Calculated properties

Compound & Space group & Case & Method & Remark & Result \\
\hline
MoF2 adsorbed on Si-terminated hexagonal MoSi2(10-11) & - & - & optB88-vdW//rev-vdW-DF2 & the same calculation in rev-vdW-DF2 missed its lab check & formation energy E_f with respect to solid molybdenum and gaseous HF and H2 -1.70 eV \\
RhSi & Pnma & Rh self-interstitial, lowest-energy non-dumbbell interstitial found, in an open site & r2SCAN + dilute-defect thermodynamics with r2SCAN vibrations & not checked against measurements & log10 c_eq (per lattice site) at 400 °C, stoichiometric composition -21.9; lg c_d at thermal equilibrium, 400 °C, +0.2 at.% Rh off stoichiometry, c_d per lattice site -12.2; lg c_d at thermal equilibrium, 400 °C, +0.2 at.% Si off stoichiometry, c_d per lattice site -30.8 \\
amorphous SiO2 with 4.1 OH per 100 Å² of surface & - & reaction [C2H3O2]* + Ru(acac)3 → acac* + [C2H3O2]Ru(acac)2 (Ru(acac)3 = tris(acetylacetonato)ruthenium) at a full inhibitor layer of acetic acid (bound by AcOH + OH* → C2H3O2* + H2O; 3.4 per nm²), 10 Pa gas pressure, 1.45 nm² cell & transition-state theory on r2SCAN+rVV10 & not checked against measurements; crowded by its periodic images; from a constrained structure, not a true saddle; one patch of a glass that a learned potential made; the slab has a lower form; with estimated vibrations & log10 of the attempt frequency for reaction from the adsorbed state in s⁻¹ at 250 °C 10.5; lg(k/s⁻¹) for the reaction starting from the adsorbed state, 250 °C -12.6 \\
C2H4 adsorbate on the aluminum-terminated (100) face of RuAl already covered by 9.3 additional aluminum atoms per square nanometer & - & in-plane cell area 1.07 nm² & optB88-vdW//rev-vdW-DF2 & the same calculation in rev-vdW-DF2 missed its lab check on clean surfaces & adsorption energy, with more negative values meaning stronger binding -0.99 eV; shift in adsorption energy vs. the clean surface (positive if weaker) 0.02 eV \\
aqueous [B(C3H2O4)(OH)2]⁻ & - & tetrahedral, singlet, ligand bound by 2 carboxyl O; ligand, in any protonation state: malonate & ωB97M-V/SMD//B3LYP-D4 with no outer waters & - & q_IAO(B) 0.91 e; intrinsic atomic orbital charge on the malonate ligand -1.09 e; mean IAO partial charge on the OH ligands -0.41 e; IAO charge on the most positive H 0.400 e \\
polar orthorhombic (Pca21) HfO2 with Ce on 6.25% of the cation sites & - & (111) film at +2% biaxial strain, one quasi-random Hf30Ce2O64 cell, uniform polarization reversal with oxygen crossing the cation planes, through Pbcm & r2SCAN+rVV10 & this method missed its lab check; real films switch at far lower fields & homogeneous-switching coercive field from the path's steepest slope, forward 17.3 MV/cm; E_c,int from the path's maximum slope, backward direction 17.6 MV/cm \\
wurtzite AlN & P63mc & Be on Al's site next to a vacancy of Al, net spin 2 μB at charge +2 and 1 μB at charge +1 & HSE06 hybrid DFT & the same atoms are lower as another defect; such values missed their lab check & Franck–Condon shift d_FC in charge state +2, from the geometry of charge state +1 0.77 eV; electron–phonon coupling strength (Huang–Rhys factor) in charge state +2, from the geometry of charge state +1 11; ħΩ (charge +2, +2/+1 configuration coordinate) 60 meV; Franck–Condon shift d_FC in charge state +1, from the geometry of charge state +2 0.69 eV; electron–phonon coupling strength (Huang–Rhys factor) in charge state +1, from the geometry of charge state +2 9.8; ħΩ (charge +1, +2/+1 configuration coordinate) 60 meV \\
gas-phase dissociative ionization e⁻ + HfMeF3 → HfMeF2 + F⁺ + 2 e⁻ & - & - & ωB97M-V//ωB97X-D3(BJ) & not checked against measurements & minimum energy thermochemically required for the reaction at 0 K 24.56 eV \\
clean C54 TiSi2(001) surface & - & surface Ti atom (bonded to 7 Si, and to Cl and Al of the adsorbate; level with the adsorbate-free surface's top heavy atom) beside intact adsorbed AlCl3, θ = 0.64 nm⁻² & RPBE ΔSCF on r2SCAN+rVV10 geometries & its lab check passed, but had no case like this; the thin slab distorts; the surface is metastable, as it has a lower form; its calibration, in a metal, may not carry over; at best metastable, as a reacted form is lower; a bond of the surface opens & Ti 2p3/2 binding energy (referenced to the Fermi level, calibrated to one measured line) 453.98 eV \\
amorphous Al2O3 with 7.2 OH per nm² & - & reaction RuCp2 → Ru(C5H5)* + C5H5* (RuCp2 = bis(cyclopentadienyl)ruthenium), 1.11 nm² cell & ωB97M-V//r2SCAN+rVV10 & r2SCAN+rVV10 missed its lab check on barriers; a higher saddle may lie on the way; one patch of a glass that a learned potential made; the saddle covers only part of the step; the saddle may be that of another motion; the slab has a lower form & ΔE‡ (from the adsorbed state) 3.58 eV; E_TS relative to the separated reactants 2.62 eV \\
pristine m-WO3(001) & - & ordered monolayer of the thiol C11H24S (R-SH → RS* + H*, R = undecyl, H* on a surface anion), coverage 3.69 molecules nm⁻², 2 per surface cell & rev-vdW-DF2 & this kind of calculation missed its lab check; such tilts were far too large; protons moved, so the layer isn't quite the equation's product & average chain tilt angle with respect to the surface normal 49 ° \\
amorphous 5:1:3 indium-gallium-zinc oxide & - & Zn atom (bonded to 5 O; 3.97 Å from the defect) at interstitial H (charge -1; as a hydroxyl; nearest metals Zn at 2.4 Å, In at 2.6 Å, Zn at 2.6 Å, In at 2.7 Å and Zn at 2.9 Å) & r2SCAN meta-GGA & such values missed their lab check; a learned potential made the glass; it may ionize in a larger cell; metals trap two of the electrons, and in HSE06 such forms are almost never as stable as charge +1; includes a lasting rearrangement of the glass & C_Q(⁶⁷Zn) -12.8 MHz; asymmetry η_Q of the quadrupole coupling tensor 0.73 \\
wurtzite-structure AlN with 33.3% of its cation sites occupied by Y & - & (0001) film, ε_xx = ε_yy = 0%, single SQS cell (Al32Y16N48) & r2SCAN+rVV10 & - & volume/cation 25.05 Å³; c/a 1.545; mean wurtzite u value 0.3930; mean biaxial stress (tension positive) 0.0 GPa \\
WOCl2 on W(110) & - & - & optB88-vdW//rev-vdW-DF2 & the same calculation in rev-vdW-DF2 missed its lab check on binding energies; some starts fell apart, so it may be short-lived & G_ads (harmonic), 10 Pa, 200 °C -3.64 eV; G_ads (harmonic), 10 Pa, 300 °C -3.34 eV; G_ads (harmonic), 10 Pa, 400 °C -3.05 eV \\
the gas-phase reaction BiH2(NiPr2) → BiH2 + NiPr2 & - & - & ωB97M(2)//PBE0-D3(BJ) & not checked against measurements & bond dissociation enthalpy at 298 K 162.1 kJ mol⁻¹ \\
elementary step BHI2* + * → BI2* + H* on Cu(111) & - & - & RPBE//rev-vdW-DF2 & only an estimate, as no saddle converged & transition-state energy relative to the gas-phase reactant 0.52 eV \\
β-Si3N4 & - & S at the N position, at the N site with 3 Si neighbors (average distance 1.74 Å), spin moment 1 μB in the -2 charge state and 0 μB in the -3 charge state, with the -2 charge state in a metastable structure & HSE06 hybrid DFT & it has rearranged away from the named sites; one charge is never the lowest (negative U); such values missed their lab check & spectral width of the emission at T = 0 K (h⁺ capture, initial q = -3) 0.46 eV \\
the gas-phase dissociative electron attachment e⁻ + GeMe3(NH2) → GeMe3⁻ + NH2 & - & - & B2GP-PLYP-D3(BJ)//ωB97X-D3(BJ) & not checked against measurements & minimum energy thermochemically required for the reaction at 0 K 2.62 eV \\
L21 InCu2Sc & - & single-crystalline, (110) top surface, I ∥ [1-10], specularity parameter p = 0 at all surfaces & r2SCAN + a Boltzmann size-effect model & not checked against measurements; its bulk resistivity comes from a calculation that missed its lab check & resistivity at 295 K for a film thickness of 5 nm 28.8 μΩ·cm; resistivity at 295 K for a film thickness of 10 nm 21.9 μΩ·cm; resistivity at 295 K for a film thickness of 20 nm 17.9 μΩ·cm \\
Al7ScN8 & Cm & Ni at the Sc position, ordered phase of the alloy & r2SCAN meta-GGA & - & net atomic charge of Ni from Bader analysis, defect charge state +2 1.20 e; net atomic charge of Ni from Bader analysis, defect charge state +1 1.19 e; net atomic charge of Ni from Bader analysis, defect charge state 0 1.18 e; net atomic charge of Ni from Bader analysis, defect charge state -1 1.01 e; net atomic charge of Ni from Bader analysis, defect charge state -2 0.54 e \\
Gd,Ce-codoped m-HfO2 (P21/c), 6.25% Gd and 3.12% Ce per cation site, compensating V_O on 1.56% of O sites & - & σ = 0, single SQS configuration, Hf29Gd2CeO63 & DFT (PBEsol) & not checked against measurements & energy relative to the polar orthorhombic Pca2_1 phase -35.7 meV per formula unit \\
fragmentation pathway [OsS2]⁺ → OsS + [S]⁺ (gas phase) & - & - & ωB97M-V//ωB97X-D3(BJ) & not checked against measurements & ΔE_diss(0 K) 6.30 eV \\
PbMg2 & Pnma & after r2SCAN structural relaxation, unit cell with b < a < c & DFT (PBEsol) & - & G/A (ballistic) across (111) 0.342 ×10¹⁵ S/m² \\
ZnGaInO4 & P2/m & defect pair of N at the O position and Sn at the Ga position, Ga and Zn ordered in rows, charge +1, spin 1/2, on the O site with 2 Ga and 2 Zn at a mean 2.03 Å, about C1 symmetry, nucleus: O with 1 Zn at 1.99 Å and 3 In at 2.16 to 2.17 Å, 2.89 Å from the atom with the most spin & HSE06 hybrid DFT & - & a_iso(¹⁷O) -9.59 MHz; axial component of the ¹⁷O hyperfine tensor, (A∥ − A_iso)/2 -5.39 MHz; ¹⁷O quadrupolar coupling constant C_Q 0.45 MHz; asymmetry of the EFG tensor 0.79; integrated spin magnetization in the atom's Voronoi volume 0.029 electrons; atomic s spin population ρ_s (PAW sphere) 0.001 electrons \\